Calculated properties

GGA-PBEsol gives coesite (SiO2) (space group C2/c) a m<sub>h</sub>* (harmonic average over directions) of 3.560 mₑ.
r²SCAN+rVV10 predicts that C28H22O2S4 (space group P21/c) (at 1.5 GPa) (remark: doubtful: the cell isn't fully relaxed) has a m<sub>h</sub>* (harmonic average over directions) of 1.307 mₑ.
r²SCAN+rVV10 predicts that ordered W<sub>0.25</sub>Mo<sub>0.75</sub>S<sub>0.5</sub>Te<sub>1.5</sub> (space group Imm2) (remark: doubtful: two programs disagree under rev-vdW-DF2) has a m<sub>h</sub>* (harmonic average over directions) of 0.748 mₑ.
MGGAC predicts that C<sub>54</sub>H<sub>58</sub>Ge<sub>2</sub> (space group P-1) (remark: doubtful) has a m<sub>h</sub>* (harmonic average over directions) of 1.637 mₑ.
r²SCAN predicts that CaZnGe2O6 (space group R-3) (remark: doubtful) has a m<sub>h</sub>* (harmonic average over directions) of 2.238 mₑ.
GLLB-SC predicts that zinc-blende GaN (space group F-43m) has a m<sub>h</sub>* (harmonic average over directions) of 0.406 mₑ. Experiment gives GaN (P63mc) a hole mass of 0.6 m_e (300 K).
GGA-PBEsol gives scheelite-type calcium molybdate (+2.25% shear strain between [110] and [001]) (remark: doubtful) a m<sub>h</sub>* (harmonic average over directions) of 2.090 mₑ.
r²SCAN gives Ruddlesden-Popper Ba2ZrO4 (space group I4/mmm) (+3% shear strain between [001] and [100]) (remark: doubtful) a m<sub>h</sub>* (harmonic average over directions) of 1.611 mₑ.